DFT results

| crystal | space group | case | method | result |
|---|---|---|---|---|
| Mg₂Ge | P4/nmm | - | TASK | electronic density of states near the Fermi level (within about 0.2 eV) 0.164 states/eV per atom |
| Co₃PdB₂ | Fmm2 | - | PET-OMat-S (machine-learned potential) | average volume per atom 9.5 Å3/atom |
| Al₂InZnMg | I4mm | - | r²SCAN | electronic density of states near the Fermi level (within about 0.2 eV) 0.235 states/eV per atom |
| Cu₅NiCo₄ | Cm | biaxially strained by +1.2% in the (100) plane | PET-OMat-S (machine-learned potential) | average volume per atom 11.5 Å3/atom |